DFT results

With r2SCAN+rVV10, we obtain for CsRh5Te8 [C2/m, No. 12] a field gradient Vzz (Cs) of 6.55 ×10²¹ V/m², a field gradient's asymmetry (Cs) of 0.72, a quadrupole coupling size (Cs) of 0.544 MHz and a highest NQR line (Cs) of 0.110 MHz.
With r2SCAN meta-GGA, we obtain for CuAg2In4 [C2/m, No. 12] a field gradient Vzz (Cu) of -1.95 ×10²¹ V/m², a field gradient's asymmetry (Cu) of 0.24, a quadrupole coupling size (Cu) of 10.4 MHz, a highest NQR line (Cu) of 5.23 MHz, a field gradient Vzz (Ag) of -2.88 ×10²¹ V/m² and a field gradient's asymmetry (Ag) of 0.82.
Calculations on Rh2CoSb [I4/mmm, No. 139] with r2SCAN meta-GGA yield a field gradient Vzz (Sb) of -6.53 ×10²¹ V/m², a field gradient's asymmetry (Sb) of 0.00, a quadrupole coupling size (Sb) of 85.8 MHz and a highest NQR line (Sb) of 25.7 MHz.
With r2SCAN+U+rVV10, we obtain for CeNiCl6 [P-31m, No. 162] a field gradient Vzz (Ni) of -0.29 ×10²¹ V/m², a field gradient's asymmetry (Ni) of 0.00, a quadrupole coupling size (Ni) of 1.13 MHz, a highest NQR line (Ni) of 0.565 MHz, a field gradient Vzz (Cl) of -7.59 ×10²¹ V/m² and a field gradient's asymmetry (Cl) of 0.96.
With r2SCAN+rVV10, we obtain for YBrCl2 [C2/m, No. 12] a field gradient Vzz (Y) of -1.29 ×10²¹ V/m², a field gradient's asymmetry (Y) of 0.92, a field gradient Vzz (Br) of -9.16 ×10²¹ V/m², a field gradient's asymmetry (Br) of 0.23, a quadrupole coupling size (Br) of 68.4 MHz and a highest NQR line (Br) of 34.5 MHz.
With r2SCAN meta-GGA, we obtain for Y2W2O9 [Pbcn] a field gradient Vzz (Y) of 10.2 ×10²¹ V/m², a field gradient's asymmetry (Y) of 0.17, a field gradient Vzz (W) of -38.4 ×10²¹ V/m² and a field gradient's asymmetry (W) of 0.46.
With r2SCAN+rVV10, we obtain for CsTlZn2Cl8 [R-3] a field gradient Vzz (Zn) of -4.40 ×10²¹ V/m², a field gradient's asymmetry (Zn) of 0.00, a quadrupole coupling size (Zn) of 13.0 MHz and a highest NQR line (Zn) of 3.90 MHz.
Calculations on C14H12ClNO2S [P-1] with r2SCAN+rVV10 yield a field gradient Vzz (N) of -6.55 ×10²¹ V/m², a field gradient's asymmetry (N) of 0.39, a quadrupole coupling size (N) of 3.24 MHz, a highest NQR line (N) of 2.74 MHz, a field gradient Vzz (S) of -23.3 ×10²¹ V/m² and a field gradient's asymmetry (S) of 0.77.
With r2SCAN meta-GGA, we obtain for Hf3NbMn4 [Pmmm, No. 47] a field gradient Vzz (Nb) of -2.65 ×10²¹ V/m², a field gradient's asymmetry (Nb) of 0.92, a quadrupole coupling size (Nb) of 20.5 MHz and a highest NQR line (Nb) of 3.17 MHz.
Calculations on RbLuZnTe2S [Cmcm, No. 63] with r2SCAN+rVV10 yield a field gradient Vzz (Te) of 20.4 ×10²¹ V/m², a field gradient's asymmetry (Te) of 0.18, a field gradient Vzz (S) of 6.45 ×10²¹ V/m², a field gradient's asymmetry (S) of 0.11, a quadrupole coupling size (S) of 10.8 MHz and a highest NQR line (S) of 5.42 MHz.
With r2SCAN meta-GGA, we obtain for WRu2 [C2/m, No. 12] a field gradient Vzz (W) of -2.84 ×10²¹ V/m² and a field gradient's asymmetry (W) of 0.01.
Calculations on BaYPt2Zn2 [P-3m1, No. 164] with r2SCAN meta-GGA yield a field gradient Vzz (Zn) of 8.00 ×10²¹ V/m², a field gradient's asymmetry (Zn) of 0.00, a quadrupole coupling size (Zn) of 23.6 MHz and a highest NQR line (Zn) of 7.08 MHz.
Calculations on Na2CrSnBr6 [P1, No. 1] with r2SCAN+U+rVV10 yield a field gradient Vzz (Cr) of -8.20 ×10²¹ V/m², a field gradient's asymmetry (Cr) of 0.04, a quadrupole coupling size (Cr) of 29.7 MHz, a highest NQR line (Cr) of 14.9 MHz, a field gradient Vzz (Sn) of -6.92 ×10²¹ V/m² and a field gradient's asymmetry (Sn) of 0.06.
With r2SCAN meta-GGA, we obtain for Y3O3Te [R-3, No. 148] a field gradient Vzz (Y) of 2.72 ×10²¹ V/m², a field gradient's asymmetry (Y) of 0.66, a field gradient Vzz (O) of -1.76 ×10²¹ V/m², a field gradient's asymmetry (O) of 0.33, a quadrupole coupling size (O) of 1.09 MHz and a highest NQR line (O) of 0.320 MHz.
Calculations on Rb2TlAlSb2 [Ibam] with r2SCAN+rVV10 yield a field gradient Vzz (Al) of -0.37 ×10²¹ V/m², a field gradient's asymmetry (Al) of 0.36, a quadrupole coupling size (Al) of 1.33 MHz, a highest NQR line (Al) of 0.389 MHz, a field gradient Vzz (Sb) of 8.17 ×10²¹ V/m² and a field gradient's asymmetry (Sb) of 0.42.
With r2SCAN+rVV10, we obtain for AgIn3Bi2 [Cmcm, No. 63] a field gradient Vzz (Ag) of -4.85 ×10²¹ V/m², a field gradient's asymmetry (Ag) of 0.70, a field gradient Vzz (Bi) of 37.4 ×10²¹ V/m², a field gradient's asymmetry (Bi) of 0.03, a quadrupole coupling size (Bi) of 382 MHz and a highest NQR line (Bi) of 63.6 MHz.
With r2SCAN meta-GGA, we obtain for Rh2CuZn [Cm, No. 8] a field gradient Vzz (Cu) of 2.05 ×10²¹ V/m², a field gradient's asymmetry (Cu) of 0.72, a quadrupole coupling size (Cu) of 10.9 MHz, a highest NQR line (Cu) of 5.91 MHz, a field gradient Vzz (Zn) of -3.06 ×10²¹ V/m² and a field gradient's asymmetry (Zn) of 0.35.
With r2SCAN+U, we obtain for BaNi2V2O8 [R-3] a field gradient Vzz (Ba) of 4.07 ×10²¹ V/m², a field gradient's asymmetry (Ba) of 0.00, a quadrupole coupling size (Ba) of 23.2 MHz, a highest NQR line (Ba) of 11.6 MHz, a field gradient Vzz (Ni) of 0.33 ×10²¹ V/m² and a field gradient's asymmetry (Ni) of 0.00.
With r2SCAN meta-GGA, we obtain for Cs2RuTe3O12 [R-3m, No. 166] a field gradient Vzz (Cs) of 0.87 ×10²¹ V/m², a field gradient's asymmetry (Cs) of 0.00, a quadrupole coupling size (Cs) of 0.072 MHz, a highest NQR line (Cs) of 0.016 MHz, a field gradient Vzz (Ru) of -15.4 ×10²¹ V/m² and a field gradient's asymmetry (Ru) of 0.00.
Calculations on Pr3ReO8 [P2_1/c, No. 14] with r2SCAN meta-GGA yield a field gradient Vzz (Re) of 11.0 ×10²¹ V/m², a field gradient's asymmetry (Re) of 0.28, a quadrupole coupling size (Re) of 518 MHz and a highest NQR line (Re) of 153 MHz.
With r2SCAN meta-GGA, we obtain for AcGeSbO6 [P-31c, No. 163] a field gradient Vzz (Sb) of 3.20 ×10²¹ V/m², a field gradient's asymmetry (Sb) of 0.00, a quadrupole coupling size (Sb) of 42.1 MHz, a highest NQR line (Sb) of 12.6 MHz, a field gradient Vzz (O) of -7.36 ×10²¹ V/m² and a field gradient's asymmetry (O) of 0.93.
With r2SCAN+U, we obtain for potassium lead copper hexanitrite (K2PbCu(NO2)6) [Fmmm, No. 69] a field gradient Vzz (Cu) of -15.6 ×10²¹ V/m², a field gradient's asymmetry (Cu) of 0.15, a quadrupole coupling size (Cu) of 82.9 MHz and a highest NQR line (Cu) of 41.6 MHz.
With r2SCAN meta-GGA, we obtain for Y6PtP2S3 [C2/m, No. 12] a field gradient Vzz (P) of 0.65 ×10²¹ V/m² and a field gradient's asymmetry (P) of 0.35.
Calculations on Sr2MgO2Cl2 [I4/mmm, No. 139] with r2SCAN meta-GGA yield a field gradient Vzz (Sr) of 0.93 ×10²¹ V/m², a field gradient's asymmetry (Sr) of 0.00, a quadrupole coupling size (Sr) of 6.83 MHz, a highest NQR line (Sr) of 1.14 MHz, a field gradient Vzz (Mg) of 4.82 ×10²¹ V/m² and a field gradient's asymmetry (Mg) of 0.00.